DFT results

amorphous InGaZnO₄ with a low mass density of 5.53 g cm⁻³, Zn atom (neighbours O at 1.93, 2.02 and 2.06 Å; H at 1.82 Å; nearest metal Ga at 3.10 Å; 1.82 Å from the defect) at an O vacancy holding one H (charge +1; as H on metal; the missing O was bonded to 1 In, 1 Ga and 1 Zn; nearest metals Zn at 1.9 Å, In at 2.1 Å, Ga at 2.7 Å, Zn at 3.4 Å and Zn at 3.4 Å) / HSE06 ΔSCF on r2SCAN geometries (remark: not checked against measurements; a learned potential made the glass; includes a lasting rearrangement of the glass; without the cell's charged background, about 0.2 eV higher per unit of positive charge) / Zn 2p core-level binding energy shift relative to the Zn average in the defect-free film: 0.76 eV